{"compound": "non-crystalline In-Ga oxide of metal composition In:Ga = 3:1", "system": "In atom (bonded to 5 O and 1 H; to 6 O without the defect; 2.17 Å from the defect) at an O vacancy holding one H (charge +1; as H on metal; the missing O was bonded to 3 In; nearest metals In at 2.0 Å, In at 2.1 Å, In at 2.2 Å, In at 3.7 Å and In at 3.7 Å)", "method": "r2SCAN", "remark": "such values missed their lab check, which had only other elements; a learned potential made the glass", "quadrupole coupling C_Q of ¹¹⁵In [MHz]": -152, "field-gradient asymmetry η": 0.72}
{"compound": "alpha-Al2O3", "system": "point defect C_{O}, q = -2", "method": "r2SCAN", "distance from C to Al (the 2 nearest Al) [Å]": 1.82, "stretching force constant between C and Al (the 2 nearest Al) [eV/Å²]": 18.5, "distance from C to Al (the 3rd to 4th nearest Al) [Å]": 1.88, "stretching force constant between C and Al (the 3rd to 4th nearest Al) [eV/Å²]": 12.7}
{"compound": "the aqueous cleavage of the Si-N bond of Si(NH2)2F-NHSiH3 (a cluster model of silicon nitride) by water (helped by H2SO4)", "system": "3 further explicit waters, etchant at 1 mol/L, its parts already together, associative path", "method": "ωB97M-V/SMD//B3LYP-D4", "remark": "this method missed its lab check", "Gibbs energy of the seventh intermediate relative to the separated reactants (adduct, 25 °C) [kJ/mol]": -91.4, "Gibbs energy of the eighth intermediate relative to the separated reactants (adduct, 25 °C) [kJ/mol]": -105.1, "Gibbs energy of the ninth transition state relative to the separated reactants (Si-N breaks, 25 °C) [kJ/mol]": -85.6, "Gibbs energy of the product complex relative to the separated reactants (25 °C) [kJ/mol]": -126.3}
{"compound": "2H-MoSe2 (P63/mmc) with As on 6.25% of the Se sites (2.0×10²¹ cm⁻³)", "system": "bulk layered crystal, periodic array of neutral dopants, at the undoped r2SCAN+rVV10 lattice", "method": "r2SCAN+rVV10", "remark": "not checked against measurements; rough, as the carriers share unlike valleys", "mean linear lattice strain if the cell were freed [%]": -0.299, "lattice strain along c if the cell were freed [%]": -1.496, "lattice strain perpendicular to c if the cell were freed [%]": 0.299, "linear lattice strain per dopant density [Å³]": -1.48, "calculated change in the band gap from the dopants' lattice strain alone [eV]": -0.080}
{"compound": "BPSG (Si28B6P4O75 model, Si:B:P = 14:3:2)", "system": "reaction Si-O + H2 → Si-H + H-O of one molecule with one Si-O bond, minimum from a search over such bonds", "method": "r2SCAN on r2SCAN+rVV10 geometries", "remark": "barely checked against measurements; the glass is a bond-switching model; probably about 0.2 eV too low, to judge by coupled cluster on molecules; a higher saddle may lie on the way", "transition-state energy (relative to the free gas and the empty glass) [eV]": 1.76}
{"compound": "monoclinic HfO2", "space_group": "P21/c", "system": "Sc on Hf's site next to interstitial H, net spin 1 μB at charge -1 and 0 μB at charge -2", "method": "r2SCAN", "remark": "one charge is never the lowest (negative U); the pair isn't bound at some charges; one vibration describes it poorly; from an extrapolated curve; such barriers missed their lab check, and real ones can be far lower", "Marcus capture barrier (electron capture at charge -1) [eV]": 0.00}
{"compound": "terbium-doped ZrO2 in the polar Pca2_1 phase, Tb on 6.25% of cation sites with compensating V_O on 1.56% of O sites", "system": "0 GPa, Zr30Tb2O63 quasirandom supercell, single configuration", "method": "LDA", "remark": "not checked against measurements", "lattice constant a [Å]": 5.215, "lattice constant b [Å]": 5.041, "lattice constant c [Å]": 5.070}
{"compound": "non-crystalline In-Ga oxide of metal composition In:Ga = 1:2", "system": "Ga atom (bonded to 5 O; 3.49 Å from the defect) at an O vacancy (charge 0; the missing O was bonded to 1 In and 2 Ga; nearest metals Ga at 1.6 Å, Ga at 1.7 Å, In at 2.2 Å, In at 3.3 Å and Ga at 3.5 Å)", "method": "r2SCAN", "remark": "not checked against measurements; a learned potential made the glass; with the core hole its sign may differ", "initial-state Ga 1s binding-energy shift (relative to its element's mean in the defect-free film) [eV]": 0.23, "initial-state Ga 1s binding-energy shift (relative to the same atom without the defect) [eV]": 0.04}
{"compound": "trigonal SiO2", "space_group": "P3121", "system": "α-quartz type, under purely uniaxial tensile stress along [2-1-10]", "method": "r2SCAN", "remark": "past the peak, where the crystal may have given way; past the first instability in r2SCAN", "transverse strain (along [01-10], at 36.9% tensile strain) [%]": -3.8}
{"compound": "[CuF(OH)(H2O)3]⁰(aq)", "system": "square pyramidal, doublet", "method": "ωB97M-V/SMD//B3LYP-D4 with 12 explicit outer waters", "total intrinsic atomic orbital charge on the outer waters [e]": -0.05}
{"compound": "gaseous FeCl3", "system": "name: iron trichloride", "method": "ωB97M-V//ωB97X-D3(BJ)", "Cl 3p share of the orbital emptied by vertical ionization [%]": 100, "root-mean-square radius of the orbital emptied by vertical ionization [Å]": 2.4}
{"compound": "clean W(110)", "system": "full inhibitor layer of benzenethiol (bound by PhSH → C6H5* + S* + ½ H2), 1.48 nm² supercell, coverage of 2.0 molecules/nm²", "method": "r2SCAN+rVV10", "remark": "this method missed its lab check on layers' densities and losses; the first product reacted further; this form may be reached only by further steps", "mean reaction energy per molecule [eV]": -5.65, "reaction energy of putting back the most weakly held molecule [eV]": -4.98}
{"compound": "gas-phase reaction between SiH3N(CH3)2 and atomic H yielding SiH3N(CH2)(CH3) and H2 by abstraction", "method": "transition-state theory with Eckart tunneling on ωB97M-V//ωB97X-D3(BJ)", "log10 of the rate constant in cm³ molecule⁻¹ s⁻¹ (100 °C, high-pressure limit)": -12.7, "log10 of the rate constant in cm³ molecule⁻¹ s⁻¹ (200 °C, high-pressure limit)": -12.3, "log10 of the rate constant in cm³ molecule⁻¹ s⁻¹ (300 °C, high-pressure limit)": -12.0, "log10 of the rate constant in cm³ molecule⁻¹ s⁻¹ (400 °C, high-pressure limit)": -11.7}
{"compound": "B4 ZnO", "system": "F_{O}–Cu_{Zn} pair, q = 0", "method": "r2SCAN", "remark": "such values missed their lab check", "initial-state O 1s binding-energy shift from the perfect crystal (one atom 2.5 Å from the defect's centre, the lower in value of 2 sorts there) [eV]": -0.48, "initial-state O 1s binding-energy shift from the perfect crystal (mean over 2 atoms 2.5 Å from the defect's centre, the higher in value of 2 sorts there) [eV]": -0.10, "initial-state O 1s binding-energy shift from the perfect crystal (one atom 3.4 Å from the defect's centre) [eV]": 0.15, "initial-state O 1s binding-energy shift from the perfect crystal (mean over 2 atoms 3.8 Å from the defect's centre) [eV]": 0.15, "initial-state O 1s binding-energy shift from the perfect crystal (mean over 2 atoms 4.2 Å from the defect's centre) [eV]": 0.11}
{"compound": "Ge-I", "system": "V_{Ge}–C_{Ge} pair, spin state with total moment 1 μB for defect charge -1 and 2 μB for defect charge -2", "method": "HSE06", "remark": "the spin is unsure; depends on the cell's size", "mass-weighted displacement ΔQ between the charge states (-1/-2) [amu^½ Å]": 2.88, "largest displacement of an atom between the charge states (-1/-2) [Å]": 0.13}
{"compound": "amorphous Si3N4 surface with 4.3 NH2 nm⁻² and 4.3 NH nm⁻²", "system": "reaction FC6H4NH2 → C6H5FN* + H* (by N-H scission, opening one of the surface's Si-N bonds), 1.16 nm² supercell", "method": "r2SCAN+rVV10", "remark": "its edge-sharing tetrahedra may be unusually reactive; one patch of a glass that a learned potential made; the slab has a lower form", "length of the new H-N bond in the product [Å]": 1.01, "length of the new N-Si bond in the product [Å]": 1.76}
{"compound": "gas-phase reaction e + OsI2 → OsI + I⁺ + 2e", "method": "B2GP-PLYP-D3(BJ)//ωB97X-D3(BJ)", "remark": "not checked against measurements; includes a large, rough spin-orbit shift", "thermochemical threshold energy at 0 K [eV]": 13.34}
{"compound": "gas-phase reaction Lu(NEt2)3 → LuH(NEt2)2 + EtN=CHMe", "method": "r2SCAN-D4//PBE0-D3(BJ)", "remark": "not checked against measurements", "reaction enthalpy at 298 K [kJ/mol]": 181.2}
{"compound": "SiMe3(NMe2) adsorbed on bare β-Mo2N(001)", "system": "molecularly adsorbed at 0.69 per nm²", "method": "vdW-DF2", "remark": "the surface is metastable, as it has a lower form", "shortest bond from adsorbate N to surface Mo [Å]": 2.63}
{"compound": "HfCp2Cl2 adsorbed on bare Cu(111)", "system": "coverage 1.14 per nm², intact", "method": "r2SCAN+rVV10", "remark": "this method missed its lab check", "adsorption energy (negative if bound) [eV]": -1.00}
{"compound": "the gas-phase reaction Ti(N(CH3)2)3Cp → Ti(CH3NCH2)(N(CH3)2)Cp + HN(CH3)2", "method": "ωB97M-V//PBE0-D3(BJ)", "remark": "this method missed its lab check on main-group barriers; the saddle lies below the separated products", "activation enthalpy at 298 K (one step) [kJ/mol]": 121.8}
{"compound": "homogeneous gas-phase addition reaction Rh(acac)(1,5-COD) + H2 → RhH2(acac)(1,5-COD)", "system": "acac: acetylacetonate, cod: 1,5-cyclooctadiene", "method": "PBE0-D3(BJ)//ωB97X-D3(BJ)", "remark": "the same calculation in ωB97M-V missed its lab check on activation energies", "activation enthalpy at 298 K (from separated reactants, singlet path) [kJ/mol]": 79.2}
{"compound": "the gas-phase dissociative electron attachment e⁻ + SO2(OH) → SO(OH) + O⁻", "method": "PBE0-D3(BJ)//ωB97X-D3(BJ)", "remark": "not checked against measurements", "thermochemical threshold energy at 0 K [eV]": 2.43}
{"compound": "electron-impact fragmentation of OsO3F gas into the cation OsO2F⁺ and the atomic anion O⁻", "method": "r2SCAN-D4//ωB97X-D3(BJ)", "remark": "not checked against measurements", "thermochemical threshold energy at 0 K [eV]": 12.98}